Simulation summary

Task: estimate the r²SCAN result for Ca6Ga5Mg in Cmmm.
Answer: volume 25 Å³ per atom

Task: estimate the r²SCAN result for AuNbV in Fmm2.
Answer: field gradient Vzz (Nb) 4.13 ×10²¹ V/m², field gradient's asymmetry (Nb) 0.23, quadrupole coupling size (Nb) 31.9 MHz, highest NQR line (Nb) 5.30 MHz, field gradient Vzz (V) 1.62 ×10²¹ V/m² and field gradient's asymmetry (V) 0.56

Q: What does r²SCAN give for La2PdGa4Al3 in P-4m2?
A: The quadrupole coupling size (Pd) is 26.0 MHz and the highest NQR line (Pd) is 7.81 MHz.

Task: estimate the r²SCAN result for Ba3Ir2O9Sc in P-3m1.
Answer: bulk over shear modulus 1.96, longitudinal sound speed 5.95 km/s, transverse sound speed 3.28 km/s, mean sound speed 3.66 km/s, Debye temperature 459 K and minimum lattice thermal conductivity 1.2 W/(m K)

Task: estimate the r²SCAN result for PbZnIn2O6 in R3.
Answer: electron density of states mass 0.17 m_e, effective density of conduction states at 300 K 1.7e+18 per cm³, distance to the next conduction band 4.01 eV, hole mass 4.0 m_e, hole density of states mass 10 m_e and effective density of valence states at 300 K 8.4e+20 per cm³

Q: What does r²SCAN give for Au5Hf3 in P4/mmm?
A: The mean interband ε2 from 800 to 2500 nm is 29.

Task: estimate the r2SCAN+rVV10 result for C9H14BrCl3 in P-1.
Answer: electrons per atom (filled shells, C 2p) 3.1, electrons per atom (filled shells, H 1s) 0.7, band centre from the valence band top (filled shells, H 1s) -4.16 eV, electrons per atom (filled shells, Br 4p) 5.2, band centre from the valence band top (filled shells, Br 4p) -0.70 eV and electrons per atom (filled shells, Cl 3p) 5.1

Q: What does r²SCAN give for Al3AuNb2 in P63/mmc?
A: The bulk modulus is 166 GPa.

Q: What does r²SCAN give for GaIrRhTa in I-4m2?
A: The shear modulus is 93.9 GPa, the Young's modulus is 251 GPa, the Poisson ratio is 0.34, the density is 15.3 g/cm³, the hydrostatic bulk modulus is 260 GPa and the universal anisotropy index is 1.1.

Q: What does r²SCAN give for Ag3SrY2 in P4/mmm?
A: The permittivity at 633 nm (ε1) is -3.2 and the permittivity at 633 nm (ε2) is 5.0.

Q: What does r²SCAN give for N6ScY5 in C2/m?
A: The elastic constant (C46) is -4.9 GPa.

Task: estimate the r²SCAN result for CuCrHfS4 in P21/m.
Answer: field gradient Vzz (Cu) -0.45 ×10²¹ V/m², field gradient's asymmetry (Cu) 0.73, quadrupole coupling size (Cu) 2.38 MHz, highest NQR line (Cu) 1.29 MHz, field gradient Vzz (Cr) -0.75 ×10²¹ V/m² and field gradient's asymmetry (Cr) 0.05

Q: What does r2SCAN+rVV10 shifted to the HSE06 gap give for Ag2Br8CePb in P-1?
A: The refractive index at long wavelengths is 2.22, the electronic permittivity is 4.91, the refractive index at 589 nm is 2.32, the birefringence at long wavelengths is 0.231, the birefringence at 589 nm is 0.525 and the onset of direct absorption at 1 per μm is 1.57 eV.

Task: estimate the r²SCAN result for As2Ba2Mg2O in C2/m.
Answer: elastic constant (C11) 125 GPa, elastic constant (C12) 19.8 GPa, elastic constant (C13) 31.2 GPa, elastic constant (C22) 106 GPa, elastic constant (C23) 33.4 GPa and elastic constant (C33) 72.7 GPa

Task: estimate the r2SCAN+U result for Ba2LaO9Ti3 in Cmmm.
Answer: mean Bader charge (Ba) 1.56 e, mean Bader charge (La) 2.17 e, mean Bader charge (Ti) 2.27 e and mean Bader charge (O) -1.35 e

Q: What does r²SCAN give for Na2O7P2Pd in C2/c?
A: The hole mass (along c) is 2.2 m_e.